DFT results

## tetragonal HfZrSi$_2$As$_2$ (P4mm, #99), in the unit cell of HfZrGe$_2$As$_2$
r2SCAN results
average nearest-neighbor distance ⟨d$_{NN}$⟩: 2.713 Å
avg. NN distance at the Si site (8 neighbors): 2.732 Å

## monoclinic In$_2$GaAlTe$_4$ (C2, #5)
evGW0@r²SCAN results
calculated minimum vertical band gap: 1.547 eV